With RPA, we obtain for Rh₃Th (Pm3̄m, cubic) (structure from r2SCAN relaxation) an E_f of -0.63 eV atom⁻¹. Experimentally, Rh3Th (Pm-3m) has a formation enthalpy of -321.7 kJ/mol (cubic, 298 K). Calculations on Co₂Na₇O₆ (C2/c, monoclinic) with DFT-LDA (remark: in its own antiferromagnetic order) yield a magnetic moment of 0.00 μ_B/atom.